{"formula": "YMo2N3", "sg": "P21/c", "xc": "r2SCAN", "D_calc [g/cm3]": 7.35, "energy relative to the most stable decomposition products [meV/atom]": -20, "cohesive energy of the solid [eV per atom]": 6.03, "electronic DOS g(EF) [per eV per atom]": 0.09}